r2SCAN+rVV10 gives a polar o-phase (Pca21) Hf0.5Zr0.5O2 (011) film with 8 layers of metal ions and vacuum on both sides (polar along c, Hf and Zr ordered in alternate layers, after adsorption of 1 HF on each face of the 37 Å² cell) (remark: not checked against measurements; includes the effect of the field from its faces' net charge; it may have no barrier to the lower form; rough, as the bare film leaves this phase; only metastable) an energy change from the bare film (per HF taken up, negative if favorable) of -1.810 eV.

PBEsol on r2SCAN+rVV10 geometries predicts that a polar o-phase (Pca21) ZrO2 (011) film with 6 layers of metal ions and vacuum on both sides (polarization along the c axis, (1×2) surface cell, 1 O²⁻ added to the positive side and 1 removed from the negative side per 76 Å²) (remark: not checked against measurements; rough, as the bare film leaves this phase) has an energy change from the bare film (per pair of charges put on the faces, negative if favorable) of 2.879 eV.

r2SCAN on r2SCAN+rVV10 geometries gives a free-standing (001) film of 6 cation layers cut from polar orthorhombic (Pca21) HfO2 (polar axis c, with 2 HCl taken up on each face per 26 Å² cell, faces named by its polarization as cut) (remark: not checked against measurements; the film left that phase as it relaxed, and what it became depends on the search; rough, as the bare film leaves this phase) an energy change from the bare film (per HCl taken up, negative if favorable) of -1.342 eV.